Computed values

| Compound | Space group | Case | Method | IP [eV] |
|---|---|---|---|---|
| tetragonal BiPaO4 | I4_1/amd | (112) face | r2SCAN | 6.2 |
| hexagonal Sr5PtBi3 | P6_3/mcm | (11-22) face | r2SCAN+rVV10 | 3.4 |